Calculated properties

Calculations on an As vacancy near the interface of HfO2 on Ga-terminated GaAs(001) (4.7 Å into the GaAs from interface 1, the upper cation-terminated (001) face of GaAs against HfO2, at a site bonded to 4 Ga) with r2SCAN (remark: one site in one model; a metastable level in HSE06; the same calculation in HSE06 missed its lab check) yield a transition level above valence band of GaAs (+1/0) of 0.45 eV. Calculations on an As dangling bond (backed by two Ga) with added SH near the interface of Al2O3 on As-terminated GaAs(001) (0.7 Å into the GaAs from interface 1, the upper As-terminated (001) face of GaAs against Al2O3) with TASK (remark: one site in one model; one charge is only metastable; a lower structure may be missing; the passivant also bonds to other atoms; the same calculation in HSE06 missed its lab check) yield a transition level above valence band of GaAs (+2/+1) of -0.26 eV.